Calculated properties

Crystal, Space group, System, Functional, Result
cubic NiCr2O4, -, (001)-plane biaxial strain: +1.5%, MACE-MPA-0 (machine-learned potential), "energy relative to the unstrained cell 4.244 meV/atom; mean in-plane stress, positive in tension 4.244 GPa"
tetragonal Cd1 O2 Se1 V1, "P4/mmm, no. 123", -, PBEsol, net magnetic moment 0.15 μB/atom